First-principles data

When N_S in hexagonal MoWS₂Se₂ (space group P-6m2, hexagonal) (1/8 substitution) is calculated with PBE+D3(BJ), the theoretical E_gap (HOMO-LUMO) is 0.000 eV.
We ran SevenNet-0 (machine-learned potential) on Pt substituting for Ni in CoPdNiSi6 (space group P3m1) (1 in 4) and found that its energy of substitution is -0.04 eV.
When a neutral O interstitial in ZrSi5N8 (space group I-4) (28-atom cell) is calculated with HSE06@PBE, the theoretical largest spacing between adjacent energy levels near the Fermi level is 4.631 eV and the theoretical E_gap (HOMO-LUMO) is 4.631 eV.
When HfZrSe4 (space group C2/m) is calculated with HSEsol (remark: doubtful: the step to a band edge, which was taken from another method's bands, may not hold here), the theoretical smallest valence-to-conduction band gap at the same k-point is 0.709 eV.
We ran PBE on V_Si⁰ in orthorhombic Ge₇Si (space group Amm2, orthorhombic) (calculated in a cell of 32 atoms) and found that its theoretical E_gap (HOMO-LUMO) is 0.000 eV.
We ran GFN1-xTB (tight binding) on Ga₂CdO₄ spinel and found that its V/N is 12.3 A^3/atom.
When a neutral H interstitial in ScGaAl2N4 (space group Pm) (under +3% of biaxial strain in the (010) plane ({11-20} on the underlying hexagonal axes), 32-atom cell, from the pure elements) is calculated with PBE (remark: doubtful: it includes the strain energy of another functional's geometry), the formation energy E_f is 1.87 eV.
We ran PBE+D3(BJ) on a sheet of BiSbTe3 (space group P21/m) (1 layer) and found that its IP is 5.11 eV.
We ran PBEsol on a neutral S vacancy in Al3S4 (space group Fd-3m) (56-atom cell) and found that its average DOS within approximately ±0.4 eV of the Fermi level is 0.196 states/eV per atom.
We ran PBE on Ag3PdZn4 (space group R-3m) (remark: doubtful: it includes the strain energy of another functional's geometry) and found that its mixing energy relative to AgZn and PdZn in the R-3m structure is -10.36 meV/atom.
We ran PBEsol on P_Ge in rhombohedral GeSi₃ (space group R3m, rhombohedral) (+1.5% biaxial strain in the (0001) plane (cubic {111}), 1 in 7 substituted) and found that its lattice constant a is 3.938 Å, its unit-cell parameter c is 18.76 Å, its mean dopant-site bond length (CN = 4) is 2.351 Å and its per-atom volume change ΔV/V0 is -0.895 %.
We ran PBEsol on chalcopyrite SnCdSb₂ (at a (001) biaxial strain of +0.75%) and found that its lattice constant a is 6.545 Å.
We ran HSE06@PBE on the (0 1 0) face of orthorhombic Cd₃SSe₂ (space group Imm2, orthorhombic) (t_film = 12.7 Å) and found that its theoretical smallest valence-to-conduction band gap at the same k-point is 2.053 eV.
We ran LDA on Hf2Si (space group I4/mcm) and found that its average DOS within approximately ±0.2 eV of the Fermi level is 0.418 states/eV per atom.
When the (010) surface of Ga4AlPAs4 (space group Cm) (6.0 Å film) is calculated with PBEsol, the E_surf is 0.79 J m⁻².
When I substituting for S (next to 3 Mo) in W3MoS2Se6 (space group P3m1) (1 in 6) is calculated with r2SCAN (remark: doubtful: it includes the strain energy of another functional's geometry), the energy of substitution is 2.00 eV.